Simulation summary

r2SCAN+rVV10 run on Rb2AuI5 in I4mm finished: heat of formation = -0.89 eV per atom
r2SCAN+rVV10 run on C9H12ClN3O4 in P-1 finished: heat of formation = -0.34 eV per atom
r2SCAN+rVV10 run on C8H6O5Zn in C2/c finished: ⟨V_Bader⟩(Zn) = 9.8 Å3, ⟨V_Bader⟩(H) = 4.9 Å3, ⟨V_Bader⟩(C) = 9.5 Å3, ⟨V_Bader⟩(O) = 15.9 Å3
r2SCAN+U run on TlBaPuCl6 in Cc finished: occupation n_5f per Pu atom = 5.2, mean energy of the filled plutonium 5f states measured from the valence band edge = -0.61 eV, occupation n_3p per Cl atom = 5.5, mean energy of the filled chlorine 3p states measured from the valence band edge = -2.69 eV
r²SCAN run on ScAg4 in I4/m finished: 450 nm reflectance = 49 %, 550 nm reflectance = 57 %, 633 nm reflectance = 59 %, 650 nm reflectance = 60 %
r2SCAN+rVV10 run on BaPd2Sb2 in I4/mmm finished: partial DOS of Ba 5d states at EF per eV and Ba atom = 0.33, partial DOS of Pd 4d states at EF per eV and Pd atom = 0.24, partial DOS of Sb 5s states at EF per eV and Sb atom = 0.047, partial DOS of Sb 5p states at EF per eV and Sb atom = 0.47
HSE06 run on SrZnNi(PO4)2 in P-1 finished: computed lowest direct bandgap = 5.48 eV
r²SCAN run on La8PtAg2 in C2/m finished: Drude plasma frequency = 2.24 eV, rms Fermi velocity ⟨v_F²⟩^(1/2) = 2.76 ×10⁵ m/s, product of electrical resistivity ρ and carrier mean free path λ = 29.1 ×10⁻¹⁶ Ω m², min. plasma freq. = 2.01 eV, maximum plasma frequency = 2.56 eV, product of bulk resistivity and mean free path (ρ0λ) along the optimal axis = 23.5 ×10⁻¹⁶ Ω m²
r²SCAN run on La2CdO4 in C2/m finished: first-neighbor distance r(Cd–O) = 2.06 Å, first-neighbor distance r(La–O) = 2.37 Å
r²SCAN run on CaIr3Ge2 in P6/mmm finished: ⟨V_Bader⟩(Ca) = 13.4 Å3, ⟨V_Bader⟩(Ir) = 21.1 Å3, ⟨V_Bader⟩(Ge) = 13.2 Å3
r2SCAN+rVV10 run on C5H9NO2PbS in P21 finished: linear pressure coefficient of Eg = -37.3 meV/GPa, computed dE_g/d ln V = 0.77 eV, computed direct-gap volume deformation potential aV = -0.36 eV, bulk modulus B = 20.6 GPa
r²SCAN run on La2IrZn3Ge4 in P-4m2 finished: 450 nm reflectance = 53 %, 550 nm reflectance = 58 %, 633 nm reflectance = 60 %, 650 nm reflectance = 60 %
r²SCAN run on skutterudite PrOs4Sb12 finished: D(EF) = 0.58 per eV per atom
r2SCAN+rVV10 run on MnTa2Te6 in C2/m finished: average QTAIM charge of Mn = 0.83 e, average QTAIM charge of Ta = 1.19 e, average QTAIM charge of Te = -0.54 e
r²SCAN run on Sc5Ni4Si6 in Immm finished: elastic stiffness constant C11 = 240 GPa, elastic stiffness constant C12 = 92.8 GPa, elastic stiffness constant C13 = 65.5 GPa, elastic stiffness constant C22 = 259 GPa, elastic stiffness constant C23 = 81.3 GPa, elastic stiffness constant C33 = 227 GPa
HSE06 run on KCr3F9 in Amm2 finished: computed band gap in one spin channel = 8.79 eV
r2SCAN+rVV10 run on La6AuAs5 in C2/m (remark: metallic, and in good metals electrons carry most of the heat) finished: bulk-to-shear modulus ratio = 1.97, longitudinal sound velocity vL = 4.20 km/s, transverse speed of sound = 2.31 km/s, Debye sound velocity vD = 2.58 km/s, Debye temperature = 248 K, minimum lattice thermal conductivity κ_min = 0.52 W/(m·K)
r²SCAN run on RbPbScF6 in Imma finished: ⟨V_Bader⟩(Rb) = 28.6 Å3, ⟨V_Bader⟩(Pb) = 21.4 Å3, ⟨V_Bader⟩(Sc) = 8.1 Å3, ⟨V_Bader⟩(F) = 16.9 Å3
r²SCAN run on BiAsO3 in P21/c finished: atomic volume = 16.1 Å^3/atom
r²SCAN run on Y3Sc2Ag3 in Immm finished: ⟨V_Bader⟩(Y) = 18.4 Å3, ⟨V_Bader⟩(Sc) = 18.3 Å3, ⟨V_Bader⟩(Ag) = 32.1 Å3
r²SCAN run on Fe2Pt5 in C2/c finished: volume scaling exponent of the magnetic moment = 0.21, bulk modulus B = 230 GPa
r2SCAN+rVV10 run on K2TbScTe4 in P2/m finished: energy separation between the two highest valence bands = 0.00 eV
r²SCAN run on Hf2Ag in I4/mmm finished: L* value = 76, CIE a* = 3, CIELAB b* = -4, chroma C* = 5
r²SCAN run on TbAu2Si2 in I4/mmm finished: occupation n_5d per Tb atom = 2.3, centroid of the occupied Tb 5d PDOS (EF = 0) = -3.08 eV, occupation n_5d per Au atom = 9.6, centroid of the occupied Au 5d PDOS (EF = 0) = -5.91 eV, occupation n_3p per Si atom = 3.1, centroid of the occupied Si 3p PDOS (EF = 0) = -4.39 eV